Formula  Case  Theory  Remark  Result
bare, unpassivated (001) surface of the monoclinic polymorph of HfO2  C atom (in C3H9Si; bonded to 3 H and Si; C-Si 1.88 Å) of reacted SiHMe3 (split into C3H9Si (on Hf and O) and H (on Hf)), surface coverage 0.95 nm⁻²  r2SCAN ΔSCF on r2SCAN+rVV10 geometries  not checked against measurements; the surface is metastable, as it has a lower form; other products may be lower  core-level C 1s binding-energy shift (relative to C bonded to 3 H and Si in gaseous SiHMe3) 0.02 eV; initial-state part of the C 1s shift (relative to C bonded to 3 H and Si in gaseous SiHMe3) 1.48 eV; final-state (screening) part of the C 1s shift (relative to C bonded to 3 H and Si in gaseous SiHMe3) -1.46 eV
Ru(0001) slab with an ordered (2×2) overlayer of O adatoms in threefold hcp positions (¼ monolayer)  C atom (in CH3; bonded to 3 H, and to Ru of the surface) of the adsorbed product of the step InMe3 → InMe2* + Me*, surface coverage 0.99 nm⁻²  PBEsol ΔSCF on r2SCAN+rVV10 geometries  not checked against measurements; the product may have lower forms  C 1s CLS (ref.: C bonded to 3 H and In in InMe3 gas, WF of adsorbate-free surface added) -0.93 eV